Calculated properties

Crystal & Symmetry & System & Theory & Remark & Result \\
\hline
Pt6ZnSb & Fm-3m & neutral point defect V_Zn, cell size N_atoms = 32 & r2SCAN meta-GGA & - & density of states within about 0.4 eV of the Fermi level 0.582 states/eV per atom \\
Ta2VNi6Zn3 & Cmmm & - & r2SCAN meta-GGA & - & density of states within about 0.4 eV of the Fermi level 0.587 states/eV per atom; energy of mixing from VNi2Zn and TaNi2Zn in the P4/mmm structure -7.799 meV/atom \\
SrW4O12 & Im-3m & neutral O vacancy, 34-atom cell & r2SCAN meta-GGA & doubtful & density of states within about 0.4 eV of the Fermi level 0.226 states/eV per atom \\
TaMoS3Se & P-3m1 & neutral point defect V_Se, cell size N_atoms = 36 & HISS & - & density of states within about 0.4 eV of the Fermi level 0.201 states/eV per atom \\